DFT results

According to HSE06-D3(BJ)//r²SCAN+rVV10, the reaction O-WF5* + Me2NNH2 → O-WF4(NHNMe2)* + HF (co-reactant's ligand exchange; following O-H* + WF6 → O-WF5* + HF; the grafted W is bonded to one O of the surface) on α-cristobalite SiO2(101) with 4.9 single silanols per nm² (1.63 nm² cell) (remark: r2SCAN+rVV10 missed its lab check on barriers) has an activation barrier (from the adsorbed state) of 1.21 eV, a transition-state energy (relative to the separated reactants) of 0.06 eV and a reverse barrier (from the adsorbed products) of 0.79 eV.

At the HSE06-D3(BJ)//r²SCAN+rVV10 level, the etch step (*Si)2(*SiH)GeH → the surface without it + GeH2(g) (GeH2 leaving, with its neighbour's H) on (100)-oriented Si0.5Ge0.5 with a 2×1 surface whose dimer atoms each carry one H (at the Ge that starts bonded to H at 1.54, Si at 2.40, Si at 2.41 and Si at 2.44 Å, whose 2.41 Å bond breaks, whose 2.40 Å bond breaks, whose 2.44 Å bond breaks, 1.22 nm² cell) (remark: r2SCAN+rVV10 missed its lab check on barriers; for the first to leave a perfect terrace; one random arrangement of the alloy; the products lie above the transition state; the saddle covers only part of the step) shows an activation barrier of 1.59 eV.